Pca2₁ HfO2 with 12.5% Sc on cation sites, compensated by vacancies on 3.12% of O sites, (111) film at 0% biaxial strain, one quasi-random Hf28Sc4O62 cell, single domain, axis 1 the long one and 3 along the polarization as counted from fluorite by r²SCAN (remark: not checked against measurements) → piezoelectric modulus d33,f of a laterally clamped film along the surface normal -1.96 pm/V
F adatom on a freestanding SnO monolayer by r²SCAN+rVV10 (remark: one charge is never the lowest in HSE06 (negative U); such values missed their lab check) → (+/0) donor level above the valence band 1.33 eV, donor ionization energy (+/0) 2.08 eV, absolute (+1/0) transition level (vacuum level = 0) -4.52 eV, acceptor ionization energy (0/−) 0.90 eV, (0/−) acceptor level below the conduction band 2.51 eV, absolute (0/-1) transition level (vacuum level = 0) -4.95 eV
3C-SiC, Zn-on-C substitution (Zn_{C}) by HSE06 (remark: a further charge may be stable; a charge may not be stable) → minimum stable charge q_min -1 e
SiN surface species on an MoSi2(112) slab (tetragonal, Si-terminated) by rev-vdW-DF2 (remark: the surface itself rearranges) → minimum bond length from adsorbed-species nitrogen to surface silicon 1.81 Å, minimum bond length from adsorbed-species nitrogen to surface molybdenum 2.26 Å, shortest bond from adsorbate Si to surface Si 2.45 Å, minimum bond length from adsorbed-species silicon to surface molybdenum 2.68 Å, internal N-Si bond length of the adsorbate 1.88 Å
one Ag atom on free-standing monolayer 1T-SnS2 with one S vacancy in the upper face by rev-vdW-DF2 on r²SCAN+rVV10 geometries (remark: the same calculation in r2SCAN+rVV10 missed its lab check) → binding energy at the most stable site, relative to the free atom (positive = bound) 1.99 eV, energy at the penetration transition state, referenced to the free atom -0.66 eV, energy at the most stable site relative to an adatom on the pristine sheet -0.41 eV, energy at the through-sheet saddle point with respect to an adatom on the defect-free sheet 0.92 eV
amorphous MoO3 slab with a surface OH density of 4.1 per nm², modeling the native oxide on molybdenum, reaction O-H* + HfCp2Me2 → O-Hf(C5H5)Me2* + CpH (HfCp2Me2 = bis(cyclopentadienyl)dimethylhafnium), 1.46 nm² cell, gas at 10 Pa by transition-state theory on rev-vdW-DF2//r²SCAN+rVV10 (remark: this method missed its lab check on sticking probabilities; an upper limit; from a constrained structure, not a true saddle; one patch of a glass that a learned potential made; with estimated vibrations) → log10(r_net / s⁻¹) per site at 150 °C, competing reactions neglected -6.1, log10(r_net / s⁻¹) per site at 250 °C, competing reactions neglected -5.3, log10(r_net / s⁻¹) per site at 350 °C, competing reactions neglected -4.7, log10(r_net / s⁻¹) per site at 450 °C, competing reactions neglected -4.3
P63mc phase of ZnO incorporating 2.6×10²¹ Mo atoms per cm³ in place of 6.25% of its Zn atoms, periodic array of neutral dopants, at the undoped r2SCAN lattice, no spin-orbit coupling by LAK on r²SCAN geometries (remark: the same calculation in HSE06 missed its lab check) → Moss–Burstein shift from rigid-band filling of the pure host to the same electron concentration 1.965 eV, rigid-band electron optical effective mass of the undoped host at equal carrier density 0.579 m₀, unscreened plasma energy of the undoped host in the rigid-band approximation at the same electron concentration 2.51 eV
CCHCO* dissociation into CHC* and CO* on Rh(111) by RPBE//rev-vdW-DF2 → activation energy (Ea) relative to the adsorbed reactant state 0.41 eV
buckled-dimer p(2×2) phase of the pristine Ge(100) surface, etch step COF2(g) → COF (on 1 Ge) + F (on 1 Ge) (COF2 breaking its C-F bond), 1.28 nm² cell by r²SCAN+rVV10 → ZPE(TS) − ZPE(adsorbed reactant) -0.03 eV, zero-point vibrational energy (ZPVE) contribution to the transition state energy relative to isolated reactants -0.03 eV, zero-point energy correction to the adsorption energy prior to reaction 0 eV, zero-point energy difference, product minus isolated reactants -0.04 eV
bare W(110), reaction Mo(NtBu)2(NMe2)2 → Mo(NtBu)2(NMe2)* + NMe2* (Mo(NtBu)2(NMe2)2 = bis(tert-butylimido)bis(dimethylamido)molybdenum) at a full inhibitor layer of butanal (bound by butanal → C4H7O* + ½ H2; 4.0 per nm²), 1.48 nm² cell, gas at 10 Pa by transition-state theory on optB88-vdW//r²SCAN+rVV10 (remark: not checked against measurements; a structure isn't fully relaxed; from a constrained structure, not a true saddle; the inhibitors move aside, over an unknown barrier; with estimated vibrations) → log10[k(250 °C)/s⁻¹] for the adsorbed precursor state reacting -36.3
non-crystalline GeS2, reaction Ge-S + HF → Ge-F + H-S of one molecule with one Ge-S bond, lowest found in a search over such bonds by r²SCAN on r²SCAN+rVV10 geometries (remark: barely checked against measurements; a learned potential made the glass; probably about 0.2 eV too low, to judge by coupled cluster on molecules; the molecule may have easier ways to react; includes a lasting rearrangement of the glass; a higher saddle may lie on the way) → barrier height ΔE‡ relative to the infinitely separated molecule and glass 0.16 eV
amorphous SiO2 with 4.1 OH per nm², band of the Si-O stretch of OH bonded to Si (mixed with the motion of the slab's own bonds; the lower in wavenumber of 2 such; one mode per cell) at the reacting site before the step O-SiHCl2* + H2O → O-SiHCl(OH)* + HCl (earlier: SiHCl3 binds at O-H and loses Cl as HCl), 1.5 nm² cell by r²SCAN+rVV10 (remark: such values missed their lab check in r2SCAN+rVV10; one small patch, and a learned potential made the glass) → band position (harmonic approximation) 942 cm-1, harmonic freq. (deuterated, H → D) 938 cm-1
ZnInGaO4 (zinc indium gallium oxide) (R3m), Na-on-Ga substitution (Na_{Ga}), ordered model, charge -2, no free-carrier scattering, averaged over directions by PBEsol (partly with r²SCAN force constants) + T-matrix and Boltzmann transport (remark: the same calculation in r2SCAN missed its lab check on dopants that give free carriers; the defect's scattering is probably a little low; the real, disordered material conducts heat much less well) → lattice thermal conductivity κL (300 K, 1e17 defects/cm³) 23.2 W/(m K), phonon heat conductivity for 1 × 10¹⁸ defects per cubic centimetre at room temperature 23.2 W/(m K), phonon thermal conductivity at room temperature and a defect density of 1 × 10¹⁹ cm⁻³ 22.7 W/(m K), κ_latt(300 K) at a defect concentration of 1×10²⁰ cm⁻³ 19.8 W/(m K), lattice thermal conductivity κL (300 K, 1e21 defects/cm³) 12.1 W/(m K)
gas-phase abstraction Ir(acac)(CO)2 + OH → Ir(CH3C(O)CHC(CH2)O)(CO)2 + H2O, acac: acetylacetonate by transition-state theory with Eckart tunneling on ωB97M-V//ωB97X-D3(BJ) (remark: not checked against measurements) → log10 per-collision reaction probability (HPL, 100 °C) -3.9, log10 per-collision reaction probability (HPL, 200 °C) -3.8, log10 per-collision reaction probability (HPL, 300 °C) -3.8, log10 per-collision reaction probability (HPL, 400 °C) -3.7
ZrAl (Cmcm), interstitial C by LAK + defect scattering theory (remark: not checked against measurements) → isotropic average of the dilute-limit defect resistivity per at.% 13.5 μΩ cm per at.%
(-111)-oriented monoclinic HfO2 after surface hydroxylation (2.3 × 10¹⁴ terminal and 2.3 × 10¹⁴ bridging OH groups/cm²), N atom (in C2H6HfN; bonded to 2 C and Hf) of the adsorbed product of the step O-H* + (O)2Hf(NMe2)2* → (O)3Hf(NMe2)* + HNMe2 (earlier: Hf(NMe2)4 binds at O-H and loses NMe2 as HNMe2, then the grafted group loses NMe2 as HNMe2 to another O-H), coverage 0.76 per nm² by r²SCAN+rVV10 (remark: the product may have lower forms) → minimum bond distance r_min(N–C) 1.44 Å, maximum N–C bond length 1.45 Å, d(N–Hf) 2.03 Å, height relative to the topmost heavy atom of the surface before adsorption 2.4 Å
Ga(NMe2)3 adsorbed on hydroxylated wurtzite ZnO(0001), with 5.6 bridging OH per nm², coverage 0.92 per nm², intact by r²SCAN+rVV10 (remark: the slab has an unscreened polarization field; a bond of the surface opens) → min. d(N–Zn), adsorbate N to surface Zn 2.07 Å, min. d(Ga–O), adsorbate Ga to surface O 1.85 Å, maximum adsorption-induced Ga–N bond length change 0.151 Å, maximum adsorption-induced C–N bond length change 0.031 Å
net process consuming one Ru(CH2CHCHCH2)(CO)3(g) and 3/4 CH3CH(CH3)OH(g) and producing 3/4 CH3C(CH2)OH(g), 1/4 CH2CHCHCH2(g) and 3 CH2CO(g) per atom of solid Ru deposited by rev-vdW-DF2 (remark: this method missed its lab check, putting depositions too far uphill) → reaction energy (electronic) 3.43 eV, Gibbs free energy change at 200 °C for gaseous reactants and products each at 1 bar 1.41 eV, Gibbs free energy change at 300 °C for gaseous reactants and products each at 1 bar 1.04 eV, Gibbs free energy change at 400 °C for gaseous reactants and products each at 1 bar 0.67 eV
clean TiN(100) surface, O atom (in OH; bonded to H, and to Ti of the surface; donating an H bond to O; one of 2 alike) of reacted H2O2 (split into 2 × OH (on Ti)), coverage 0.86 per nm² by r²SCAN ΔSCF on r²SCAN+rVV10 geometries (remark: not checked against measurements; other products may be lower) → O 1s core-electron binding energy shift (ΔCEBE) relative to O bonded to H and O in the free H2O2 molecule, corrected by adding the adsorbate-free surface's work function -7.57 eV, initial-state part of the O 1s shift (relative to O bonded to H and O in gaseous H2O2, after adding the adsorbate-free surface's work function) -3.48 eV, final-state (screening) part of the O 1s shift (relative to O bonded to H and O in gaseous H2O2, after adding the adsorbate-free surface's work function) -4.09 eV
cubic GaP, Mg-on-Ga substitution (Mg_{Ga}), charge -1, no free-carrier scattering by HSE06 (partly with r²SCAN force constants) + T-matrix and Boltzmann transport (remark: the same calculation in r2SCAN missed its lab check on dopants that give free carriers; the defect's scattering is probably a little low) → threshold defect concentration (10% decrease in lattice thermal conductivity κ_lat, 300 K) 1e+19 cm^-3, threshold defect concentration (50% decrease in lattice thermal conductivity κ_lat, 300 K) 1.3e+20 cm^-3
Heusler LiPd2Ge (Fm-3m) by RPBE + Boltzmann transport with electron-phonon scattering (remark: the same calculation in r2SCAN missed its lab check on Hall coefficients for a constant mean free path; the lattice has imaginary phonons at 295 K in one or more functionals) → ordinary Hall coefficient R0 in the weak-field limit at 295 K (negative for electron-like carriers) 0.484 ×10⁻¹⁰ m³/C, Hall mobility limited by electron-phonon scattering at T = 295 K 2.8 cm²/Vs
rutile SnO2 (P42/mnm), Mg on Sn's site, charge 0, spin 1, about C2v symmetry, nucleus: O with 2 Sn at 2.03 Å and 1 Mg at 2.07 Å, 2.89 Å from the atom with the most spin, mean of 2 alike by HSE06 → ¹⁷O principal hyperfine coupling constant (smallest in magnitude) -0.13 MHz, ¹⁷O principal hyperfine coupling constant (middle by magnitude) -2.41 MHz, ¹⁷O principal hyperfine coupling constant (largest in magnitude) -9.10 MHz, A_iso^core(¹⁷O) 2.94 MHz
V on Ru's site in amorphous Ru50Ta50, mean over sites by PBEsol on r²SCAN geometries (remark: not checked against measurements; a learned potential made the glass; only 1 site gave a value; sites were chosen for an easy hop of the host's atom) → energy gained on bringing a Ru vacancy from far away to a neighbouring site -0.25 eV, vacancy-mediated migration barrier into an adjacent Ru vacancy 0.85 eV
gaseous COCl2, name: carbonyl chloride by binary-encounter-Bethe (BEB) theory on Hartree-Fock orbitals with an ωB97M-V threshold → maximum total EI cross section 8.35 Å²